{"compound": "1T-Nb₂CS₂", "system": "under 1.5 GPa pressure", "method": "r²SCAN", "density of states within about 0.2 eV of the Fermi level [states/eV per atom]": 0.281}
{"compound": "beryllium mercury sulfide (BeHg₃S₄)", "space_group": "P4̄3m", "method": "evGW0@r²SCAN", "calculated smallest direct gap [eV]": 1.369}
{"compound": "silver mercury fluoride (Ag₃Hg₂F₇)", "space_group": "I4/mmm", "system": "under 16 GPa pressure", "method": "BEEF-vdW", "volume [Å³ per atom]": 14.0}
{"compound": "Hf2ZrSnS8", "space_group": "P2/m", "method": "HSE", "calculated smallest direct gap [eV]": 1.499}
{"compound": "Sr4ZnCdGe4O2S12", "space_group": "P-4", "method": "HSE", "calculated band gap [eV]": 3.65}
{"compound": "intermetallic RuNi₂Ga", "space_group": "P4/mmm", "method": "GGA-PBEsol", "remark": "without LO-TO splitting", "highest zone-center phonon frequency [cm⁻¹]": 278}
{"compound": "Mg₂CdGe₄O₇", "space_group": "R3m", "method": "SOGGA", "remark": "doubtful: it includes the strain energy of another functional's geometry", "formation energy [eV per atom]": -1.29}
{"compound": "C₅F₂BrI₂N", "space_group": "P2₁/c", "method": "LDA", "volume [Å³ per atom]": 18.3}
{"compound": "lead cadmium sulfide (PbCd₄S₅)", "space_group": "R3m", "method": "GGA-PBEsol", "volume [Å³ per atom]": 26.5}
{"compound": "CsCuBr3", "space_group": "I4/mmm", "method": "PET-OMat-S (machine-learned potential)", "shear modulus (Hill average) [GPa]": 4.55, "Young's modulus (Hill average) [GPa]": 11.94, "elastic constant C11 [GPa]": 21.99, "elastic constant C12 [GPa]": 7.55, "elastic constant C13 [GPa]": 4.64, "elastic constant C33 [GPa]": 18.49}
{"compound": "intermetallic TiMnRh₂", "space_group": "P4/mmm", "method": "PBEsol+DMFT", "remark": "not the ground state", "largest lasting moment of a d shell in the paramagnet [μB]": 3.704, "largest instantaneous moment of a d shell [μB]": 3.845}
{"compound": "VSn₃S₇Se", "space_group": "P3m1", "method": "HSE06+D3(BJ)", "net magnetic moment [μB per atom]": 0.08}